Computed values

* a-InGaZnO (In:Ga:Zn = 1:3:6), O atom (bonded to 1 In, 1 Ga and 1 Zn; 3.24 Å from the defect) at interstitial H (charge -1; as H on metal; nearest metals Zn at 1.6 Å, Zn at 1.8 Å, Zn at 2.6 Å, Ga at 2.9 Å and Ga at 3.4 Å): DFT-r2SCAN (remark: such values missed their lab check; a learned potential made the glass; usually not the lowest form at this charge; includes a lasting rearrangement of the glass) ¹⁷O QCC (C_Q) 4.11 MHz, EFG asymmetry parameter η 0.58
* reaction of Si(NHSiH3)F2-NHSiH3 (cluster model of silicon nitride) with HO2⁻ in water that cleaves the Si-N bond of the cluster while leaving the O-O bond of HO2⁻ intact, 3 additional explicit water molecules, 1 M etchant, associative mechanism: r2SCAN-D4/SMD//B3LYP-D4 (remark: this method missed its lab check) Gibbs free energy of association of the separated reactants into the reactant complex at 25 °C 11.2 kJ/mol, Gibbs free energy of the first transition state (Si-O bond formation) relative to the separated reactants at 25 °C 22.0 kJ/mol, ΔG of the first intermediate (adduct) vs. separated reactants at 25 °C -33.0 kJ/mol, Gibbs energy ΔG of the 2nd intermediate (addition complex) relative to the infinitely separated reactants at 25 °C -4.5 kJ/mol, G_rel of the 3rd TS (Si-N bond-breaking step, T = 25 °C, zero at isolated reactants) 11.2 kJ/mol, product-complex free energy at 25 °C, referenced to the free reactants -59.4 kJ/mol
* bare, unpassivated (110) GaAs, surface As atom (bonded to 3 Ga, and to Zr of the adsorbate; 0.2 Å below the adsorbate-free surface's top heavy atom) beside intact adsorbed Zr(NMe2)4, surface coverage 0.74 nm⁻²: r2SCAN on r2SCAN+rVV10 geometries Bader atomic charge q(As) in the electronic ground state -0.91 e, q_Bader(As) with the core hole (hole charge included) -0.88 e
* Nb4N3 (I4/mmm, no. 139), vacancy-mediated migration of silicon, substitutional on the Nb site, paired with a Nb vacancy, chemical potentials limited by the elemental phases or spontaneous vacancy formation, competing compounds neglected: RPBE on r2SCAN geometries (remark: the same calculation in r2SCAN missed its lab check; diffusion in real samples may be far faster) activation energy for diffusion including vacancy formation in the niobium-rich limit 4.40 eV, activation energy for diffusion including vacancy formation in the nitrogen-rich limit 3.03 eV
* non-crystalline In-Zn oxide of metal composition In:Zn = 1:3, O atom (neighbours Zn at 1.92 Å (which has 4 O), Zn at 1.94 Å (4 O), In at 2.08 Å (5 O), Zn at 2.08 Å (4 O); 2.96 Å from the defect) at an O vacancy holding one H (charge +1; as H on metal; the missing O was bonded to 1 In and 3 Zn; nearest metals Zn at 1.8 Å, In at 2.1 Å, Zn at 2.5 Å, Zn at 2.6 Å and Zn at 2.9 Å): HSE06 on r2SCAN geometries (remark: such values missed their lab check; a learned potential made the glass) ¹⁷O QCC (C_Q) -3.31 MHz, EFG asymmetry parameter η 0.34
* reaction Al(N(CH3)2)(hfac)* → Al(hfac)* + N(CH3)2* on Al/Cu-terminated θ-CuAl2(101), hfac: hexafluoroacetylacetonate: harmonic transition-state theory on optB88-vdW//rev-vdW-DF2 (remark: the same calculation in rev-vdW-DF2 missed its lab check on barriers) log10 k_fwd (s⁻¹) at 200 °C 2.6, log10 k_fwd (s⁻¹) at 300 °C 4.6, log10 k_fwd (s⁻¹) at 400 °C 5.9, 300 °C reverse rate constant per site at unit coverages, log10(k/s⁻¹) 10.2
* H-terminated Si(111) (one H per surface Si atom), ordered monolayer of the alkene C9H10 (Si-H* + R-CH=CH2 → Si-CH2CH2R*, R = benzyl), coverage 5.21 molecules nm⁻², 2 per surface cell: r2SCAN+rVV10 on rev-vdW-DF2 geometries (remark: not checked against measurements) grafting energy per molecule from the vapour onto the ungrafted surface (favourable when negative) -1.52 eV
* Ge dangling bond back-bonded to three O atoms near the GeO2/Ge(001) interface, 3.7 Å into the amorphous GeO2 from interface 2, total charge 0, reaction: Ge-Cl + H2O → Ge-OH + HCl: r2SCAN + transition-state theory with a kT/h prefactor (remark: one path at one site in one model; an end point may not be fully relaxed; not checked against measurements) log10 of the ZPE-corrected forward rate constant in s⁻¹ at 125 °C 6.5, log10 of the ZPE-corrected forward rate constant in s⁻¹ at 400 °C 9.3, log10(k_reverse [s⁻¹]) at 125 °C, incl. ZPE 1.4, log10(k_reverse [s⁻¹]) at 400 °C, incl. ZPE 6.3
* rutile (titanium(IV) oxide), ruthenium at the titanium position, overall spin moment 1 μB when the defect charge is -1, 0 μB when it is -2: HISS (remark: depends on the cell's size; the host also self-traps holes; such values missed their lab check) full width at half maximum of the emission band at 0 K for hole capture at charge -2 0.52 eV
* wurtzite aluminium nitride, titanium–yttrium defect pair (Ti_Al–Y_Al), charge 0, spin 1/2, about Cs symmetry, nucleus: Al with 4 N at 1.87 to 1.90 Å, 3.17 Å from the atom with the most spin, mean of 2 alike: DFT-HSE06 (remark: the isotropic part lacks core polarization) ²⁷Al isotropic hyperfine coupling constant 14.0 MHz, axial part b of the aluminum-27 hyperfine interaction (A∥ = A_iso + 2b) 1.16 MHz
* Y- and F-doped o-Hf0.5Zr0.5O2 (Pca2₁), Y on 3.12% of cation sites and F on 1.56% of anion sites, stress-free, one Zr16Hf15YO63F SQS, homogeneous ferroelectric reversal, oxygen shifting across the cation planes via the Pbcm phase: DFT-r2SCAN (remark: not checked against measurements) polarisation switching barrier 157.1 meV per formula unit, energy of the switched state referenced to the as-built state, dopants staying on the same sites 0.5 meV per formula unit, spontaneous polarisation along c, taken as half the switched charge 67.5 μC cm⁻²
* a-InGaZnO (In:Ga:Zn = 10:1:1), In atom (neighbours O at 2.11, 2.16, 2.18 and 2.22 Å; H at 1.76 Å; nearest metal In at 3.09 Å; 1.76 Å from the defect) at an O vacancy with one H 2.3 Å away (charge -1; as H on metal; the missing O was bonded to 3 In; the metals nearest to the vacant site are In at 1.5 Å, In at 1.9 Å, In at 2.3 Å, In at 3.1 Å and In at 3.5 Å): DFT-r2SCAN (remark: not checked against measurements; a learned potential made the glass; it may ionize in a larger cell; metals trap two of the electrons, and in HSE06 such forms are almost never as stable as charge +1; without the cell's charged background, about 0.2 eV higher per unit of positive charge; with the core hole its sign may differ) initial-state In 1s core-level shift (CLS) from the mean In binding energy in the defect-free film 0.03 eV, initial-state chemical shift of the In 1s XPS binding energy from the same atom's defect-free value 0.21 eV
* germanium (Ge) (Fd-3m, no. 227), 30° Shockley partial dislocation with an Ti interstitial, Burgers vector 1/6⟨112⟩, line along ⟨110⟩, glide plane (111), core structure: glide set, with its core atoms paired along the line, one defect per 16.1 Å of line: HSE06 on r2SCAN geometries (remark: the same calculation in r2SCAN missed its lab check in Si; an electronic state is unsure) defect–dislocation binding energy at EF = EV + 0.11 eV, positive for attraction 0.20 eV, defect–dislocation binding energy at EF = EV + 0.61 eV, positive for attraction 0.42 eV
* adsorbed Rh(CH2CHCH2) on Rh(100): optB88-vdW//rev-vdW-DF2 (remark: the same calculation in rev-vdW-DF2 missed its lab check) E_f [reference phases: Rh(s), CH4(g), H2(g)] 2.38 eV
* H/Si0.5Ge0.5(100)-(2×1) with two H per dimer, one on each atom, surface Ge atom (bonded to 2 H and 2 Ge; 0.1 Å above the adsorbate-free surface's top heavy atom) beside reacted tBuOH (split into C4H9O (on Si) and H (on Ge)), surface coverage 0.82 nm⁻²: r2SCAN on r2SCAN+rVV10 geometries (remark: one random arrangement of the alloy; other products may be lower) Bader atomic charge q(Ge) in the electronic ground state 0.60 e, q_Bader(Ge) with the core hole (hole charge included) 0.39 e
* MoP (P-6m2), O trapped at a vacancy of Mo, O next to 2 Mo and 4 P: DFT-r2SCAN Bader charge on O -1.05 e, Bader atomic volume of oxygen 9.8 Å^3
* nickel monosilicide (NiSi) (Pnma, no. 62), C-O pair (both atoms off-center substitutionals on Ni sites), MnP structure, supercell of 96 lattice sites, interatomic distance 2.54 Å, site-to-site distance 2.65 Å, 1 shared host neighbour(s), C bonded to 4 Si and O to 3 Si: DFT-r2SCAN change in total relaxation volume on association of the two defects 0.5 Å^3, max. displacement of a matrix atom 1.14 Å, Bader charge on C -2.70 e, shortest C-Si interatomic distance 1.85 Å, displacement of C from the ideal lattice site 0.96 Å, Bader charge on O -1.70 e
* SiO2 on InGaZnO4 (both amorphous, model 2), Ga atom (bonded to 5 O at 1.85 to 2.13 Å; 2.7 Å from the defect's centre; 4.3 Å into the amorphous InGaZnO4 from the interface) at an O vacancy with added F (charge +1; 1.9 Å into the amorphous InGaZnO4 from the interface) in a stack: r2SCAN ΔSCF on HSE06 geometries (remark: atoms' shifts narrowly missed their lab check; one small model of the interface) Ga 2p binding energy shift with respect to the same atom without the defect 0.41 eV
* bare hexagonal La2O3(0001), ligand transfer O* + SOCl2 → O-SOCl* + Cl*, which hands Cl to a top La atom (originally bonded to 6 O), 1.20 nm² cell: HSE06-D3(BJ)//r2SCAN+rVV10 (remark: not checked against measurements) pre-reaction adsorption energy, negative for a bound state -1.18 eV, product energy with respect to the separated reactants -2.82 eV
* Y-doped layered hexagonal Al0.67Sc0.33N (16.7% of cation sites, layers held flat), pinned to the wurtzite polymorph's (0001) surface mesh, biaxial in-plane strain of 0%, cation disorder from a single Al24Sc16Y8N48 SQS: r2SCAN+rVV10 (remark: not checked against measurements) a lattice parameter 3.404 Å, cell parameter c 4.639 Å
* RC of the gas-phase protolysis Ni(acac)2 + HN(CH3)2 -> Ni(N(CH3)2)(acac) + Hacac, triplet; Hacac: acetylacetone (enol), acac: acetylacetonate: ωB97X-V H-O bond distance (bond that forms during the reaction) 2.72 Å, Mayer bond order for the hydrogen–oxygen bond established in the course of the reaction 0.00
* single Bi adatom at a square-microfacet (A-type) step on the Pt(111) surface: RPBE E_step − E_terrace (adatom at the lower step edge) -0.606 eV
* monoclinic gallium sesquioxide, titanium–vacancy defect pair (Ti_Ga–V_Ga), lowest formation energy configuration for each q: DFT-HSE06 (remark: the supercell may bias an open shell's anisotropy; not checked against measurements) rate of change of formation energy with (001) in-plane biaxial tensile strain at charge 0 164 meV/%, slope of defect formation energy vs. axial tensile strain, uniaxial stress in the [100] direction, q = 0 13 meV/%
* amorphous In-Ga-Zn oxide (In:Ga:Zn = 2:1:2), O atom (bonded to 3 In; 2.62 Å from the defect) at an O vacancy holding one H (charge -1; as H on metal; the missing O was bonded to 3 In and 1 Zn; nearest metals In at 1.8 Å, In at 2.2 Å, Zn at 2.2 Å, In at 2.3 Å and Zn at 3.7 Å): HSE06 on r2SCAN geometries (remark: such values missed their lab check; a learned potential made the glass; it may ionize in a larger cell; metals trap two of the electrons, and in HSE06 such forms are almost never as stable as charge +1) ¹⁷O QCC (C_Q) 3.82 MHz
* fivefold site of ScF3(100), ligand transfer F* + SiCl2(CH3)2 → Cl* + SiFCl(CH3)2, which hands Cl to a top Sc atom (originally bonded to 5 F), periodic surface cell, 1.62 nm² in area: HSE06-D3(BJ)//r2SCAN+rVV10 (remark: r2SCAN+rVV10 missed its lab check on barriers; a more strongly bound state lies off this path) overall barrier including desorption (largest rise from any state to a later one) 0.77 eV
* alpha-aluminum(III) oxide (R-3c, no. 167), calcium–vacancy defect pair (Ca_Al–V_O), charge 0, spin 1/2, about C1 symmetry, nucleus: Al with 5 O at 1.83 to 1.96 Å, with the most spin: PBEsol on HSE06 geometries (remark: the sign means little, as η is near 1) e²qQ/h of ²⁷Al 3.00 MHz
* gaseous ZnMe(nPr), name: methyl(propyl)zinc: binary-encounter-Bethe (BEB) theory on G0W0 levels//ωB97X-D3(BJ) (remark: not checked against measurements) peak position of the electron-impact ionization cross section 76 eV
* hafnium(IV) silicate (HfSiO4) (I4_1/amd, no. 141), nitrogen at an interstitial site, under the most favourable growth conditions for the dopant, Δμ_N = -1.03 eV relative to the elemental phase: r2SCAN with HSE06 band edges (remark: a lower state may be missing; an unsure finite-size correction; not checked against measurements) formation energy in the +5 charge state with the Fermi level at the valence band maximum -0.06 eV, formation energy in the +4 charge state with the Fermi level at the valence band maximum -0.02 eV
* clean Co(0001) surface, surface Co atom (bonded to H and 9 Co, and to C of the adsorbate; level with the adsorbate-free surface's top heavy atom; one of 2 alike) beside intact adsorbed (benzene)(1,3-cyclohexadiene)ruthenium, surface coverage 1.19 nm⁻²: r2SCAN ΔSCF on r2SCAN+rVV10 geometries (remark: its lab check passed, but had no case like this; partly dissociated, with a bond stretched by over 18%; about the mean of a spin-split line) Co 2p3/2 relative binding energy (substrate line set to zero) -0.07 eV, Co 2p3/2 initial-state shift vs. the substrate line -0.15 eV, Co 2p3/2 XPS shift due to final-state effects, measured from the substrate's own peak 0.08 eV
* clean β-Si3N4(0001) slab, Si atom (in C4H9Si; bonded to 4 C) of reacted SiMe4 (split into C4H9Si (on Si) and 3 × H (on N)), surface coverage 0.67 nm⁻²: r2SCAN ΔSCF on r2SCAN+rVV10 geometries (remark: not checked against measurements; the surface is metastable, as it has a lower form; other products may be lower) core-level Si 2p3/2 binding-energy shift (relative to Si bonded to 4 C in gaseous SiMe4) 0.48 eV, initial-state part of the Si 2p3/2 shift (relative to Si bonded to 4 C in gaseous SiMe4) 1.85 eV, final-state (screening) part of the Si 2p3/2 shift (relative to Si bonded to 4 C in gaseous SiMe4) -1.37 eV
* vacant As site close to the coherent, pseudomorphic Al0.25Ga0.75As/GaAs(001) interface, 6.4 Å from the interface 1 plane, in GaAs, coordinated to 4 Ga: DFT-HSE06 (remark: one site in one model; the defect moves or rebonds away from this site; not converged with the cell's size; this method missed its lab check) spacing of the (q/q−1) and (q+1/q) charge transition levels, U_eff = ε(q/q−1) − ε(q+1/q), at q = -1 0.59 eV, spacing of the (q/q−1) and (q+1/q) charge transition levels, U_eff = ε(q/q−1) − ε(q+1/q), at q = -2 -0.47 eV
* 4H-SiC (P63mc), Mg on Si's site next to Si on C's site, on the quasi-cubic site of C and the quasi-cubic site of Si, net spin 2 μB at charge +2 and 1 μB at charge +1, in a metastable form at charge +1: HISS (remark: one charge is never the lowest (negative U); it has rearranged away from the named sites; such values missed their lab check) vertical emission energy for radiative electron capture at charge state +2 0.93 eV, vertical optical ionization energy, electron to the conduction band, initial charge state +1 1.72 eV, vertical emission energy for radiative hole capture at charge state +1 1.96 eV, vertical photoionization energy for hole emission from charge state +2 2.75 eV